When In4Al2P5As in P3m1 (+1.6% biaxial strain in the (0001) plane) is calculated with HSE, the atomic volume is 24.8 Å³ per atom. When Y3SbO6 in R-3 is calculated with vdW-DF2, the calculated minimum direct energy gap is 2.428 eV. When tetragonal TaPt$_2$Al$_2$Ge (tantalum platinum aluminum germanide) in I4/mmm is calculated with HSE, the calculated bandgap energy is 0.00 eV. We ran vdW-DF-cx on triclinic C$_{18}$H$_{10}$Cl$_2$ in P$\bar{1}$ (P = 3 GPa) and found that its calculated bandgap energy is 0.98 eV. When orthorhombic intermetallic Ta$_5$Rh in Cmmm (+2% strain applied along the [100] axis) is calculated with BEEF-vdW, the atomic volume is 17.6 Å³ per atom. We ran r²SCAN on tetragonal Cs$_2$CuF$_4$ (cesium copper fluoride) in I4/mmm and found that its density is 5.097 g/cm³, its mean NN distance is 2.282 Å, its length of lattice vector a is 4.321 Å, its lattice parameter c is 14.14 Å and its average Cu-site bond length (6 nearest neighbors) is 2.072 Å. In the lab, it shows a = 4.403, c = 14.032 Å (K2NiF4 type, diffraction). We ran HSE06+D3 on monoclinic LiCdI$_3$ (lithium cadmium iodide) in C2/m (-0.8% strain applied along the [100] axis) and found that its length of lattice vector a is 14.55 Å, its b is 4.330 Å, its lattice parameter c is 12.03 Å, its density is 4.393 g/cm³, its mean NN distance is 2.804 Å and its distance from lithium to the closest atom in its first coordination shell is 2.823 Å. When tetragonal Bi$_2$FeAlO$_6$ (bismuth iron aluminum oxide) in P4/mmm is calculated with SevenNet-0 (machine-learned potential), the atomic volume is 11.6 Å³ per atom. We ran HSE on FrCrF6 in R-3m (spins alternating (0001) planes) and found that its calculated bandgap energy is 2.85 eV. When monoclinic Ag$_2$ZnSiS$_2$Te$_2$ in C2 is calculated with r²SCAN, the median energy of optical transitions is 4.864 eV. We ran HSE06+D3(BJ) on C8H8I4 in P21/c and found that its effective mass of electrons is 1.62 m0. We ran HSE on cubic Ba2HfNbO6 in Fm-3m, cubic (+1% equibiaxial strain in (111)) and found that its density of states within about 0.2 eV of the Fermi energy is 0.179 states/eV per atom. We ran PBEsol+DMFT on orthorhombic Ni$_2$Se (nickel selenide) in Cmcm (-1% strain applied along the [001] axis) and found that its long-time d-shell moment in the paramagnet (maximum over sites) is 0.173 Bohr magnetons, its highest instantaneous on-site magnetic moment of the d electrons is 1.038 Bohr magnetons and its quasiparticle mass renormalization is 1.574. We ran GGA-PBEsol on hexagonal BaCaAsH in P6$_3$mc (constrained to the BaCaPH lattice) and found that its calculated bandgap energy is 1.62 eV. When trigonal ordered Mg$_{0.125}$Hg$_{0.5}$Zn$_{0.375}$Te in P3m1 is calculated with PET-MAD-S 1.6 (machine-learned potential), the ΔE$_f$ is -0.44 eV per atom. When trigonal Sn$_3$Br$_4$I$_2$ in P$\bar{3}$m1 (-2% equibiaxial strain in (0001)) is calculated with HSE, the calculated minimum direct energy gap is 2.625 eV.